First-principles data

r2SCAN+rVV10 gives GaN with dual cation substitution by Zn (8.33%) and Si (8.33%) in the layered-hexagonal (h-BN-type) phase, layers held planar (in-plane cell vectors of the wurtzite phase's (0001) plane scaled by -2% biaxial strain, one special quasi-random Ga40Zn4Si4N48 cell) (remark: not checked against measurements) a relative energy with respect to the wurtzite film of 651.4 meV per formula unit.
harmonic transition-state theory on RPBE//rev-vdW-DF2 predicts that the elementary step CH3CH2OH* → CH2CH2OH* + H* on the Ir(111) surface precovered by 2.5 Me-amd nm⁻² (1.61 nm² cell, Me-amd: N,N'-dimethylacetamidinate) has a decadic logarithm of the forward rate coefficient in s⁻¹ at 200 °C of -2.1, a decadic logarithm of the forward rate coefficient in s⁻¹ at 300 °C of 0.4, a decadic logarithm of the forward rate coefficient in s⁻¹ at 400 °C of 2.1 and a log₁₀(k_−1/s⁻¹), reverse step, per site with θ = 1 for each reacting adsorbate, T = 300 °C of 9.2.
LAK on r2SCAN geometries predicts that a Ga atom (bonded to 4 O; to 5 O without the defect; 2.42 Å from the defect) at an O vacancy (charge +2; the missing O was bonded to 1 In, 2 Ga and 1 Zn; nearest metals In at 2.3 Å, Ga at 2.3 Å, Ga at 2.4 Å, Zn at 2.9 Å and Ga at 3.0 Å) in non-crystalline In–Ga–Zn oxide with [In]:[Ga]:[Zn] = 3:2:1 (remark: such values missed their lab check; a learned potential made the glass) has a ⁷¹Ga quadrupolar coupling constant C_Q of 33.2 MHz.
rev-vdW-DF2 gives the reaction CH3OH* → CH3* + OH* on Mo(321) precovered with 9.0 CO per nm² (1.11 nm² cell) (remark: this method missed its lab check on clean surfaces' barriers; the layer has a lower arrangement that the search missed; the search may have missed a lower arrangement of the layer; the barrier may be too low, as DFT didn't follow the whole path) a transition-state energy relative to the adsorbed reactant of 1.53 eV and a saddle-point energy with respect to the gaseous reactant of 0.34 eV.
DFT-r2SCAN predicts that the P63mc phase of GaN incorporating 2.7×10²¹ Ti atoms per cm³ in place of 6.25% of its Ga atoms (periodic array of neutral dopants, at the undoped r2SCAN lattice, site symmetry m) (remark: not checked against measurements; another form is close in energy, and other methods may prefer it) has a direction-averaged linear strain of the lattice at zero stress of 0.352 %, a stress-free strain along c of 0.212 %, a strain normal to the c axis if the cell were allowed to relax of 0.422 %, a lattice strain Δa/a0 normalised by the number of dopant atoms per unit volume of 1.28 Å^3 and a computed bandgap variation arising from impurity-induced lattice strain alone of -0.064 eV.
DFT-PBEsol predicts that Zn-alloyed rock-salt CaO containing 4 Zn in place of Ca per 16 formula units (single SQS, zero stress, space group P1, pseudocubic axes with a ≤ b ≤ c) (remark: not checked against measurements; functionals give different space groups; includes local shifts around the defects) has an average Ca polar off-centering along a of 0.001 Å, an avg. Ca polar shift ∥ b of 0.026 Å, a polar displacement parallel to c averaged over calcium sites of 0.029 Å and an ionic polarisation using formal charges of 10.3 μC/cm².
DFT-r2SCAN gives an In atom (bonded to 5 O; to 4 O without the defect; 3.74 Å from the defect) at an O vacancy (charge 0; the missing O was bonded to 4 In; nearest metals In at 1.7 Å, In at 1.9 Å, In at 2.3 Å, In at 2.4 Å and Ga at 3.5 Å) in amorphous InGaO_x (In/Ga = 2/1) (remark: not checked against measurements; a learned potential made the glass; it may ionize in a larger cell; with the core hole its sign may differ) an initial-state In 1s core-level binding energy shift relative to the In average in the defect-free film of 0.23 eV and a change in the atom's initial-state In 1s binding energy on introducing the defect of 0.07 eV.
CCSD(T)//ωB97X-D3(BJ) predicts that the protolytic elimination of HCl from NbCl4I + HI to form NbCl3I2 in the gas phase (remark: the same calculation in ωB97M-V missed its lab check on activation energies; its basis overbinds saddles with such heavy atoms, so the barrier is probably too low) has an enthalpy of the singlet transition state relative to the separated reactants at 298 K of 20.9 kJ/mol.